compound; symmetry; method; result
SnGe7B24; Cm; HSE06; "theoretical SOC-corrected band gap 1.75 eV; density 4.26 g cm⁻³; energy relative to the most stable decomposition products 23 meV/atom"
Ta3Sc2CoBa6O18; P-3m1, No. 164; HSE06; theoretical SOC-corrected band gap 4.04 eV